First-principles data

Calculations on chlorine atom replacing aluminum at the Σ3 [11̄0](112) symmetric tilt grain boundary in IrAl of CsCl type (1 solute atom per 0.88 nm²) with DFT-PBEsol (remark: not checked against measurements) yield an impurity segregation energy at the most favourable site with respect to a substitutional lattice site in bulk IrAl (negative = exothermic) of -0.77 eV.